First-principles data

α-germanium(IV) nitride(10-11) surface by r2SCAN+rVV10 (remark: may be polar) -> surface energy 2.42 J m⁻²
SrPd3O4(221) surface (space group Pm-3n) by r²SCAN -> surface energy 1.52 J m⁻²
BaPtZn(10-12) surface (space group P6_3/mmc) by r²SCAN -> surface energy 0.61 J m⁻²
Sr2InN (space group Cmcm), (150) surface by r²SCAN -> surface energy 0.51 J m⁻²
Ag2HfBr6(01-15) surface (space group R-3) by r2SCAN+D4 -> surface energy 0.15 J m⁻²
RaMn2P2(001) surface (space group I4/mmm), without spin polarization by r²SCAN -> surface energy 0.68 J m⁻²
Zr3InC2 MAX phase(10-10) surface by r²SCAN -> surface energy 1.87 J m⁻²
Sc5Co2Ir(001) surface (space group I4/mcm) by r²SCAN -> surface energy 1.54 J m⁻²
Th4Ru7Sb6(110) surface (space group Im-3m) by r2SCAN+rVV10 -> surface energy 1.72 J m⁻²
Ca2PbN2 (space group P42/mbc), (110) surface by r²SCAN -> surface energy 0.59 J m⁻²
AlI3Cl6(110) surface (space group C2/c) by r2SCAN+rVV10 -> surface energy 0.14 J m⁻²
gurimite (barium orthovanadate), (01-15) surface plane by r2SCAN+rVV10 -> surface energy 0.80 J m⁻²
Zr2S3(10-1) surface (space group C2/m) by r²SCAN -> surface energy 0.55 J m⁻²
Sr2MgTeO6(010) surface (space group C2/m) by r2SCAN+rVV10 -> surface energy 1.58 J m⁻²
Lu6Al2C (space group Fm-3m), (331) surface by r2SCAN+rVV10 -> surface energy 1.57 J m⁻²
Pt17GeO36 (space group P-3m1), (10-10) surface by r2SCAN+rVV10 -> surface energy 2.29 J m⁻²
La2IrCu3(10-17) surface (space group R-3m) by r²SCAN -> surface energy 0.93 J m⁻²
Sr3Mg2In9(123) surface (space group Immm) by r²SCAN -> surface energy 0.59 J m⁻²
Pd15P2 (space group R-3), (11-26) surface by r²SCAN -> surface energy 1.52 J m⁻²
Zn4B6O13(321) surface (space group I-43m) by r²SCAN (remark: may be polar) -> surface energy 1.48 J m⁻²
Ca2Al3Ge (space group Cm), (100) surface by r²SCAN -> surface energy 0.77 J m⁻²
weberite-type La3TaO7(101) surface by r²SCAN -> surface energy 0.88 J m⁻²
InMoO3(001) surface (space group P2_1/m) by r2SCAN+U+rVV10 -> surface energy 0.47 J m⁻²
Al5Se8 (space group F-43m), (100) surface by r²SCAN -> surface energy 0.11 J m⁻²
Ca4As2S(100) surface (space group Fd-3m) by r2SCAN+rVV10 -> surface energy 0.69 J m⁻²
S2O5F2 (space group P-421c), (210) surface by r2SCAN+rVV10 -> surface energy 0.12 J m⁻²
LaSb3Se6(10-1) surface (space group P2_1/m) by r²SCAN -> surface energy 0.13 J m⁻²
Ti3Mn2Rh(203) surface (space group P4/mmm) by r²SCAN -> surface energy 2.20 J m⁻²
Sr8Ta15PO48(010) surface (space group P1) by r²SCAN -> surface energy 1.18 J m⁻²
GdTa3O9(001) surface (space group Pnma) by r²SCAN -> surface energy 1.14 J m⁻²
Ti3Al2O(111) surface (space group P4_132) by r²SCAN -> surface energy 2.03 J m⁻²
tetragonal barium gadolinium tantalate(001) surface by r²SCAN -> surface energy 1.09 J m⁻²